Relaxed structures from a DFT study of an O vacancy near the interface of Al2O3 on Ge(001)

They can include metastable forms and reference structures, such as a clean host or a free molecule. Learned potentials proposed many of the starting structures, and made any amorphous part.

A periodic cell (Al52Ge96H4O89, charge +2), relaxed in r2SCAN:
241
Lattice="11.3521 0 0 0 11.3521 0 0.9681 0.4424 29.8057" pbc="T T T"
O 8.544 8.719 0.084
Ge 2.057 1.934 0.491
Ge 4.398 4.181 0.524
Ge 5.053 10.563 0.459
Ge 7.486 1.417 0.677
Ge 10.602 4.87 0.746
Ge 1.078 6.538 0.81
Ge 7.468 7.432 0.885
Ge 9.898 9.704 0.899
Ge 3.359 0.309 1.889
Ge 5.987 2.901 1.945
Ge 0.309 3.017 1.914
Ge 3.087 5.734 1.948
Ge 5.857 8.806 2.026
Ge 8.864 5.834 2.127
Ge 0.261 8.461 2.087
Ge 8.785 0.067 2.19
Ge 1.774 10.111 3.232
Ge 4.481 7.24 3.345
Ge 10.304 1.543 3.395
Ge 7.352 4.39 3.388
Ge 4.64 1.573 3.517
Ge 1.775 4.297 3.46
Ge 10.203 7.223 3.638
Ge 7.366 10.006 3.568
Ge 0.384 0.126 4.787
Ge 8.823 2.959 4.795
Ge 5.95 5.841 4.793
Ge 3.102 8.67 4.776
Ge 5.996 0.12 4.929
Ge 3.176 2.942 4.911
Ge 0.334 5.733 4.877
Ge 8.795 8.642 4.993
Ge 1.72 7.228 6.249
Ge 1.757 1.512 6.296
Ge 7.44 1.553 6.288
Ge 10.241 4.345 6.264
Ge 4.579 4.416 6.268
Ge 7.364 7.189 6.315
Ge 4.542 10.034 6.257
Ge 10.281 10.097 6.268
Ge 8.866 0.144 7.705
Ge 0.309 2.941 7.684
Ge 6.002 2.982 7.677
Ge 3.155 5.824 7.678
Ge 8.828 5.765 7.679
Ge 0.302 8.633 7.678
Ge 5.959 8.64 7.695
Ge 3.17 11.445 7.699
Ge 4.598 1.532 9.104
Ge 10.268 1.551 9.135
Ge 1.737 4.38 9.099
Ge 7.43 4.364 9.107
Ge 4.56 7.228 9.112
Ge 10.236 7.195 9.105
Ge 1.736 10.038 9.083
Ge 7.416 10.055 9.1
Ge 3.144 2.928 10.514
Ge 8.829 2.95 10.538
Ge 6.017 5.814 10.474
Ge 11.676 5.795 10.541
Ge 3.123 8.63 10.507
Ge 8.809 8.606 10.523
Ge 0.365 11.477 10.495
Ge 6.041 11.499 10.546
Ge 4.605 4.383 11.841
Ge 10.28 10.064 11.845
Ge 10.255 4.348 11.95
Ge 4.54 10.068 11.874
Ge 1.742 1.507 11.995
Ge 7.462 1.557 12.023
Ge 7.381 7.188 11.972
Ge 1.725 7.251 11.976
Ge 5.983 3.046 13.346
Ge 3.198 5.759 13.26
Ge 5.895 8.652 13.299
Ge 8.969 11.427 13.348
Ge 11.61 2.876 13.41
Ge 8.831 5.742 13.367
Ge 11.648 8.739 13.355
Ge 3.211 11.447 13.403
Ge 1.818 4.302 14.65
Ge 7.372 10.078 14.6
Ge 10.208 7.293 14.699
Ge 4.71 1.506 14.77
Ge 4.541 7.154 14.755
Ge 7.514 4.252 14.871
Ge 1.738 10.094 14.885
Ge 10.338 1.411 15.002
Ge 11.789 5.885 15.851
Ge 6.563 0.545 15.963
Ge 6.313 6.013 16.023
Ge 8.574 8.579 16.037
Ge 8.355 2.287 16.124
Ge 3.097 2.762 16.106
Ge 2.853 8.329 16.164
Ge 0.699 0.312 16.568
O 7.448 7.276 16.721
O 1.499 7.089 16.873
H 11.072 5.196 17.028
O 1.782 1.819 17.1
O 6.101 3.228 17.303
O 9.077 9.526 17.398
H 6.17 11.6 17.4
O 3.529 9.149 17.526
O 3.404 3.616 17.647
O 5.697 5.935 17.723
O 8.691 2.397 17.92
O 11.769 10.906 18.099
Al 5.121 4.296 18.325
O 6.435 9.226 18.264
Al 6.569 7.397 18.519
Al 1.821 3.117 18.563
Al 0.972 6.795 18.599
Al 6.942 2.502 18.736
Al 4.734 9.205 18.739
O 11.395 3.094 18.91
O 1.583 5.118 18.93
Al 8.32 9.409 18.991
O 5.847 1.185 19.072
O 10.716 6.279 19.348
Al 9.837 2.32 19.42
O 8.091 7.621 19.414
O 1.297 8.27 19.403
Al 11.716 9.752 19.439
O 5.029 7.691 19.594
O 6.54 3.986 19.668
O 4.26 4.783 19.791
O 10.051 9.189 19.855
Al 11.236 4.641 19.981
O 4.415 10.357 20.059
O 7.703 10.644 20.134
O 8.076 2.086 20.175
Al 5.966 11.303 20.214
O 2.41 3.007 20.263
Al 9.726 7.472 20.306
Al 2.646 4.894 20.408
O 10.176 0.793 20.499
O 9.79 3.822 20.614
O 1.304 10.704 20.781
Al 5.529 4.397 21.03
Al 8.318 0.623 21.135
O 2.972 6.515 21.203
Al 3.048 10.45 21.226
Al 4.529 7.455 21.262
O 0.984 5.046 21.373
Al 8.4 3.254 21.493
Al 11.509 0.483 21.624
O 5.615 6.046 21.658
Al 1.34 6.737 21.82
O 8.73 7.032 21.816
O 11.122 7.495 21.799
O 6.374 0.491 21.863
Al 2.743 2.327 21.876
O 4.551 3.291 22.022
O 3.494 0.633 22.07
O 3.317 8.886 22.107
Al 7.04 6.865 22.245
O 6.046 8.351 22.233
O 0.958 1.862 22.34
O 7.337 4.323 22.328
O 8.756 1.727 22.481
Al 5.063 0.57 23.055
Al 9.95 7.18 23.066
O 11.159 10.934 23.179
O 2.58 3.256 23.471
O 1.742 7.003 23.593
Al 4.309 3.436 23.773
Al 2.906 8.384 23.777
Al 5.69 8.926 23.834
Al 0.906 2.709 24.014
O 7.34 6.457 23.966
O 5.038 10.481 24.021
Al 7.103 4.584 24.07
Al 8.825 1.866 24.203
O 10.405 5.861 24.196
O 9.856 8.517 24.223
O 4.89 1.849 24.281
Al 9.94 10.283 24.308
O 10.28 2.904 24.375
O 4.43 7.68 24.42
O 5.284 4.792 24.475
Al 1.043 10.987 24.546
O 7.372 2.805 24.559
O 2.393 9.864 24.621
Al 12.136 5.98 24.675
O 8.89 11.553 24.889
O 1.307 1.269 25.056
O 0.884 4.298 25.111
O 6.929 8.867 25.101
Al 9.947 4.41 25.345
Al 4.914 6.274 25.478
Al 7.663 7.254 25.525
O 8.167 4.771 25.64
O 11.188 10.104 25.591
Al 5.166 1.462 26.017
Al 10.689 8.21 26.024
O 12.031 7.001 26.101
Al 7.292 3.278 26.326
Al 3.27 10.117 26.286
O 6.568 11.731 26.278
O 3.698 0.557 26.368
Al 6.42 9.978 26.441
O 6.315 6.691 26.544
O 9.069 7.568 26.505
O 2.747 3.097 26.627
O 3.709 5.842 26.657
Al 2.137 1.433 26.803
O 5.636 2.998 26.775
Al 8.357 11.717 26.764
O 8.514 2.18 26.874
Al 0.926 3.838 26.919
O 2.795 8.446 26.869
O 10.468 4.069 26.987
O 4.852 9.607 27.036
O 1.693 10.939 27.207
Al 2.138 6.808 27.287
O 7.974 9.969 27.354
O 9.988 0.418 27.498
O 11.933 2.177 27.479
Al 11.271 10.602 27.499
Al 3.459 4.319 27.616
Al 10.142 2.303 27.748
O 10.723 8.928 27.665
O 1.764 5.08 27.854
Al 8.997 8.669 28.05
Al 6.388 6.752 28.363
Al 3.865 8.606 28.421
O 2.637 1.346 28.911
O 6.282 5.117 28.932
O 2.483 7.368 28.949
O 7.97 7.46 28.942
H 5.564 10.476 28.933
Al 2.145 11.025 28.988
O 5.188 7.714 29.053
H 10.986 5.057 29.176
O 3.953 3.754 29.345
O 11.767 10.822 29.308
O 9.596 2.596 29.401
O 3.283 9.896 29.455
O 7.346 0.724 29.64

A periodic cell (Al52Ge96H4O89, charge +2), relaxed in r2SCAN:
241
Lattice="11.3521 0 0 0 11.3521 0 0.9681 0.4424 29.8057" pbc="T T T"
O 8.542 8.725 0.079
Ge 5.013 10.572 0.444
Ge 2.059 1.942 0.524
Ge 4.403 4.223 0.506
Ge 7.463 1.417 0.662
Ge 10.591 4.883 0.75
Ge 1.081 6.531 0.845
Ge 7.463 7.433 0.865
Ge 9.883 9.705 0.908
Ge 3.35 0.322 1.91
Ge 5.985 2.934 1.922
Ge 0.293 3.029 1.918
Ge 3.082 5.733 1.981
Ge 5.83 8.804 1.987
Ge 8.853 5.854 2.128
Ge 0.248 8.471 2.093
Ge 8.765 0.08 2.182
Ge 1.75 10.134 3.234
Ge 4.463 7.263 3.344
Ge 10.275 1.563 3.392
Ge 7.334 4.415 3.382
Ge 4.633 1.611 3.507
Ge 1.753 4.302 3.473
Ge 7.329 10.019 3.542
Ge 10.184 7.243 3.64
Ge 0.353 0.148 4.784
Ge 8.794 2.986 4.789
Ge 5.929 5.866 4.788
Ge 3.077 8.694 4.768
Ge 5.974 0.145 4.911
Ge 3.158 2.955 4.915
Ge 0.311 5.753 4.876
Ge 8.764 8.669 4.978
Ge 1.689 7.258 6.239
Ge 4.507 10.072 6.239
Ge 1.724 1.535 6.291
Ge 7.405 1.581 6.276
Ge 4.549 4.446 6.26
Ge 10.206 4.376 6.257
Ge 7.332 7.223 6.306
Ge 10.243 10.126 6.259
Ge 3.131 0.117 7.691
Ge 8.828 0.179 7.691
Ge 0.27 2.972 7.669
Ge 5.966 3.01 7.668
Ge 8.794 5.805 7.669
Ge 3.119 5.854 7.664
Ge 0.265 8.661 7.667
Ge 5.919 8.68 7.676
Ge 4.548 1.566 9.091
Ge 10.223 1.591 9.118
Ge 1.689 4.418 9.078
Ge 7.394 4.403 9.09
Ge 10.191 7.24 9.102
Ge 4.514 7.271 9.087
Ge 1.689 10.071 9.075
Ge 7.365 10.103 9.08
Ge 5.968 5.855 10.439
Ge 5.999 0.197 10.536
Ge 11.655 0.157 10.476
Ge 3.074 2.953 10.49
Ge 8.796 3.002 10.525
Ge 11.631 5.831 10.527
Ge 3.079 8.664 10.495
Ge 8.755 8.667 10.505
Ge 4.538 4.425 11.78
Ge 10.191 10.141 11.846
Ge 7.325 7.237 11.933
Ge 4.5 10.105 11.852
Ge 1.657 1.544 11.977
Ge 7.422 1.621 12.004
Ge 10.234 4.378 11.954
Ge 1.665 7.294 11.961
Ge 3.138 5.778 13.219
Ge 5.929 3.128 13.287
Ge 8.801 5.823 13.316
Ge 5.852 8.688 13.284
Ge 11.561 8.789 13.318
Ge 3.12 11.466 13.349
Ge 8.945 0.208 13.379
Ge 11.532 2.877 13.452
Ge 7.338 10.151 14.546
Ge 4.623 1.566 14.644
Ge 1.768 4.334 14.633
Ge 4.449 7.197 14.703
Ge 10.144 7.347 14.704
Ge 7.446 4.396 14.803
Ge 1.597 10.179 14.838
Ge 10.12 1.624 15.158
Ge 11.688 5.868 15.824
Ge 6.415 0.568 15.878
Ge 6.247 6.154 16.02
Ge 2.675 8.317 16.001
Ge 8.537 8.708 16.036
Ge 3.11 2.827 16.081
Ge 7.941 2.497 16.355
Ge 0.602 0.414 16.569
O 7.312 7.495 16.732
O 1.433 7.045 16.818
H 10.973 5.152 16.982
O 1.818 1.873 17.085
H 5.771 11.513 17.181
O 3.437 9.094 17.333
O 6.341 3.164 17.382
O 9.036 9.664 17.405
O 3.577 3.57 17.651
O 5.799 5.935 17.757
O 8.69 2.33 18.068
O 11.829 10.92 18.087
O 6.185 9.384 18.328
Al 5.245 4.299 18.387
Al 6.605 7.541 18.538
Al 1.886 3.078 18.558
Al 1.075 6.755 18.588
Al 4.435 9.049 18.676
O 1.665 5.046 18.853
Al 7.019 2.438 18.951
O 11.451 3.017 18.956
Al 8.732 9.442 19.099
O 5.946 1.111 19.186
O 10.817 6.234 19.324
O 1.492 8.282 19.256
O 8.18 7.742 19.378
Al 11.927 9.75 19.404
Al 6.126 10.818 19.439
Al 9.882 2.244 19.5
O 4.996 7.647 19.561
O 6.566 3.977 19.708
O 4.35 4.812 19.848
O 4.354 10.365 19.835
O 10.295 9.114 19.883
Al 11.274 4.567 19.968
O 7.821 10.615 20.09
O 2.535 2.955 20.233
O 8.051 2.034 20.373
Al 2.691 4.842 20.36
Al 9.872 7.383 20.358
O 10.22 0.732 20.536
O 9.815 3.779 20.626
O 1.421 10.708 20.761
Al 5.638 4.461 21.13
O 2.893 6.496 21.092
Al 3.178 10.493 21.13
Al 4.406 7.379 21.2
Al 8.255 0.548 21.295
O 1.044 4.885 21.325
Al 11.583 0.45 21.634
Al 8.5 3.218 21.624
O 5.654 6.185 21.715
O 8.832 6.861 21.77
O 11.189 7.352 21.778
Al 2.82 2.33 21.88
O 3.658 0.648 22.007
Al 1.373 6.525 21.971
O 3.58 8.923 21.975
O 4.662 3.289 22.073
O 6.622 8.587 22.142
O 1.058 1.816 22.349
O 7.329 4.305 22.322
Al 7.139 6.954 22.28
O 6.798 11.399 22.472
O 8.898 1.7 22.556
Al 5.126 0.594 23.064
Al 10.022 7.051 23.078
O 11.284 10.879 23.18
Al 6.58 9.77 23.348
O 2.654 3.218 23.489
O 1.777 6.691 23.615
Al 4.375 3.43 23.825
Al 3.778 8.974 23.76
O 4.983 10.333 23.835
O 7.486 6.452 23.961
Al 0.977 2.671 24.054
Al 7.163 4.599 24.098
O 9.935 8.457 24.163
O 4.912 1.797 24.323
Al 8.891 1.82 24.286
O 10.434 5.773 24.259
Al 10.066 10.209 24.293
O 10.343 2.857 24.423
O 4.511 7.573 24.38
O 7.405 2.773 24.512
O 5.363 4.767 24.531
Al 1.154 10.94 24.558
Al 0.84 5.885 24.744
O 2.574 9.932 24.665
O 7.125 9.108 24.936
O 8.979 11.455 24.871
O 1.377 1.227 25.085
O 0.935 4.2 25.18
Al 9.977 4.361 25.391
Al 7.68 7.434 25.419
Al 4.933 6.316 25.463
O 11.295 10.025 25.589
O 8.202 4.696 25.669
Al 10.763 8.153 26.031
Al 5.204 1.427 26.074
O 12.058 6.925 26.167
O 6.606 11.671 26.194
Al 7.343 3.215 26.29
O 9.087 7.615 26.449
Al 6.441 9.928 26.421
Al 3.262 10.096 26.4
O 3.753 0.528 26.452
O 6.373 6.855 26.491
O 8.598 2.09 26.733
O 2.816 3.067 26.687
O 3.793 5.846 26.726
Al 8.409 11.626 26.716
Al 2.185 1.413 26.842
O 5.725 2.924 26.819
Al 0.955 3.8 26.968
O 10.494 4.021 27.036
O 2.775 8.46 26.984
O 4.881 9.559 27.012
Al 2.185 6.788 27.31
O 1.728 10.928 27.254
O 7.969 9.931 27.374
O 11.969 2.131 27.502
Al 11.318 10.55 27.514
O 10.021 11.701 27.493
Al 10.172 2.245 27.723
Al 3.491 4.328 27.655
O 10.763 8.883 27.678
O 1.799 5.054 27.882
Al 9.03 8.639 28.03
Al 6.421 6.787 28.312
Al 3.891 8.569 28.484
O 6.219 5.15 28.867
O 8.027 7.417 28.924
H 5.518 10.533 28.902
O 2.652 1.33 28.961
O 2.584 7.278 29.002
Al 2.16 11.012 29.042
O 5.286 7.775 29.088
H 10.982 5.071 29.176
O 9.544 2.562 29.339
O 11.779 10.802 29.328
O 3.968 3.747 29.382
O 3.298 9.874 29.495
O 7.31 0.733 29.644

A periodic cell (Al52Ge96H4O89, charge +1, net moment 1 μB), relaxed in r2SCAN:
241
Lattice="11.3521 0 0 0 11.3521 0 0.9681 0.4424 29.8057" pbc="T T T"
O 8.503 8.826 0.097
Ge 2.065 1.969 0.451
Ge 4.408 4.227 0.481
Ge 5.047 10.627 0.462
Ge 7.485 1.47 0.669
Ge 10.593 4.932 0.695
Ge 1.063 6.604 0.744
Ge 7.45 7.518 0.889
Ge 9.889 9.76 0.927
Ge 3.339 0.359 1.87
Ge 5.975 2.955 1.923
Ge 0.294 3.064 1.85
Ge 3.074 5.789 1.879
Ge 5.832 8.872 2.031
Ge 8.851 5.891 2.084
Ge 0.252 8.497 2.078
Ge 8.769 0.128 2.197
Ge 1.756 10.167 3.21
Ge 4.448 7.29 3.31
Ge 10.293 1.617 3.367
Ge 1.752 4.358 3.405
Ge 7.333 4.454 3.351
Ge 4.618 1.632 3.494
Ge 10.183 7.265 3.618
Ge 7.343 10.07 3.568
Ge 3.068 8.714 4.743
Ge 0.357 0.182 4.751
Ge 8.792 3.02 4.755
Ge 5.92 5.895 4.754
Ge 5.963 0.182 4.92
Ge 3.143 3.005 4.871
Ge 0.311 5.776 4.85
Ge 8.775 8.694 4.972
Ge 10.2 4.398 6.234
Ge 4.545 4.477 6.23
Ge 1.69 7.285 6.22
Ge 4.502 10.083 6.23
Ge 10.257 10.162 6.24
Ge 1.725 1.571 6.261
Ge 7.415 1.625 6.261
Ge 7.328 7.243 6.283
Ge 0.261 2.989 7.648
Ge 5.957 3.042 7.64
Ge 3.118 5.875 7.641
Ge 0.267 8.688 7.642
Ge 3.124 0.142 7.669
Ge 8.83 0.202 7.67
Ge 8.787 5.821 7.651
Ge 5.92 8.69 7.668
Ge 1.684 4.439 9.047
Ge 4.556 1.588 9.061
Ge 10.229 1.601 9.116
Ge 7.373 4.43 9.079
Ge 4.513 7.28 9.088
Ge 10.195 7.261 9.069
Ge 1.686 10.094 9.066
Ge 7.378 10.118 9.059
Ge 3.067 2.966 10.444
Ge 5.98 0.186 10.498
Ge 11.665 0.171 10.493
Ge 8.765 3.003 10.496
Ge 11.626 5.85 10.491
Ge 5.968 5.879 10.466
Ge 3.075 8.681 10.488
Ge 8.767 8.674 10.479
Ge 4.509 4.419 11.77
Ge 10.22 10.108 11.85
Ge 10.198 4.41 11.887
Ge 7.334 7.299 11.944
Ge 4.495 10.12 11.859
Ge 1.71 1.562 11.977
Ge 7.404 1.585 11.969
Ge 1.662 7.301 11.95
Ge 5.86 3.046 13.241
Ge 3.133 5.797 13.22
Ge 11.516 2.906 13.334
Ge 8.805 5.853 13.28
Ge 5.85 8.739 13.312
Ge 8.877 11.465 13.341
Ge 11.593 8.774 13.363
Ge 3.153 11.47 13.4
Ge 7.399 4.348 14.617
Ge 1.666 4.378 14.568
Ge 4.46 7.218 14.711
Ge 10.139 7.348 14.721
Ge 7.277 10.198 14.686
Ge 4.66 1.535 14.784
Ge 1.681 10.131 14.91
Ge 10.254 1.468 14.95
Ge 2.892 2.757 15.933
Ge 11.715 5.936 15.881
Ge 6.242 6.051 15.911
Ge 8.357 2.592 15.994
Ge 6.571 0.746 16.092
Ge 8.488 8.633 16.056
Ge 2.825 8.366 16.176
Ge 0.58 0.296 16.597
O 7.347 7.282 16.697
O 1.494 7.103 16.876
O 1.743 1.795 17.085
H 11.053 5.234 17.069
O 8.986 3.483 17.385
O 9.014 9.511 17.448
O 3.296 3.66 17.474
O 3.642 9.085 17.523
H 6.198 11.602 17.493
O 5.71 5.757 17.639
O 5.987 2.931 17.847
Al 4.894 4.22 18.1
O 11.753 10.928 18.152
O 6.494 9.143 18.401
Al 1.853 3.047 18.521
Al 6.596 7.278 18.507
Al 1.055 6.859 18.63
Al 9.717 2.941 18.835
O 11.467 3.214 18.826
Al 4.778 9.098 18.802
O 1.72 5.191 18.97
Al 8.318 9.284 19.066
Al 6.774 2.226 19.201
O 8.529 1.699 19.288
O 10.819 6.275 19.348
O 8.125 7.446 19.392
O 1.334 8.357 19.384
Al 11.672 9.815 19.543
O 5.052 7.512 19.569
O 4.409 4.575 19.728
O 10.049 9.059 19.822
Al 11.351 4.675 19.983
O 5.966 1.112 20.181
O 2.483 2.93 20.218
O 4.497 10.183 20.161
O 6.972 3.593 20.349
Al 9.765 7.386 20.307
O 9.723 3.949 20.361
Al 2.748 4.808 20.391
O 7.796 10.507 20.36
Al 8.796 0.607 20.673
O 10.448 11.586 20.669
Al 6.077 10.887 20.778
O 1.45 10.593 20.85
Al 5.507 4.231 21.045
O 3.1 6.374 21.242
Al 4.674 7.308 21.304
Al 3.124 10.313 21.291
Al 8.387 3.506 21.401
O 1.075 4.927 21.394
O 5.74 5.842 21.641
O 8.81 7.101 21.844
O 11.252 7.384 21.815
Al 11.717 11.663 21.789
Al 2.769 2.269 21.905
Al 1.455 6.601 21.889
O 8.587 1.81 22.074
O 4.542 3.218 22.075
O 3.44 0.517 22.216
O 6.104 8.143 22.183
O 3.429 8.79 22.19
O 1.002 1.839 22.334
Al 7.172 6.645 22.304
O 5.965 10.751 22.546
O 7.895 4.678 22.56
Al 10.048 7.168 23.073
O 11.308 10.876 23.328
Al 4.744 11.666 23.439
O 2.609 3.208 23.499
O 1.84 6.87 23.636
Al 5.763 9.133 23.618
Al 4.332 3.391 23.842
Al 2.962 8.289 23.843
Al 8.786 1.862 23.885
Al 0.929 2.656 24.014
O 7.296 6.51 24.083
O 10.262 2.86 24.215
Al 7.202 4.635 24.157
O 10.445 5.841 24.215
O 9.908 8.499 24.21
Al 9.958 10.265 24.29
O 4.839 1.778 24.386
O 4.528 7.651 24.371
O 7.379 2.778 24.451
O 5.354 4.749 24.475
O 2.316 9.736 24.646
O 4.735 10.298 24.594
Al 0.804 5.944 24.726
O 8.905 11.607 24.72
Al 1.057 10.916 24.788
O 6.993 9.03 24.949
O 1.331 1.255 25.099
O 0.879 4.241 25.1
Al 9.97 4.335 25.283
Al 5.022 6.305 25.433
Al 7.667 7.454 25.501
O 8.211 4.684 25.666
O 11.083 10.075 25.685
Al 5.147 1.472 26.144
O 12.091 7.033 26.104
Al 10.723 8.224 26.074
Al 3.613 10.032 26.078
O 6.602 0.434 26.234
Al 7.321 3.212 26.269
Al 6.472 10.029 26.366
O 3.716 0.503 26.471
O 6.363 6.827 26.549
O 9.079 7.633 26.503
O 2.8 3.063 26.61
O 3.803 5.829 26.605
Al 8.412 0.408 26.67
O 5.664 3.023 26.783
O 2.998 8.438 26.79
Al 2.141 1.41 26.858
O 8.532 2.184 26.891
Al 0.959 3.834 26.918
O 10.496 4.043 26.936
Al 2.245 6.832 27.235
O 5.027 9.612 27.179
O 1.601 10.974 27.195
O 8.041 10.015 27.257
O 10.005 0.448 27.481
O 11.966 2.211 27.54
Al 3.527 4.315 27.556
Al 11.243 10.596 27.569
Al 10.161 2.322 27.753
O 1.835 5.098 27.786
O 10.756 8.895 27.753
Al 9.005 8.719 28.053
Al 6.393 6.804 28.361
Al 3.927 8.653 28.419
O 2.668 1.342 28.89
O 6.323 5.156 28.906
O 2.447 7.454 28.884
O 7.952 7.549 28.946
H 5.574 10.526 28.939
Al 2.154 11.017 28.936
H 10.986 5.13 29.117
O 5.149 7.662 29.123
O 3.99 3.774 29.292
O 11.774 10.862 29.346
O 9.616 2.634 29.404
O 3.294 9.913 29.458
O 7.339 0.784 29.639
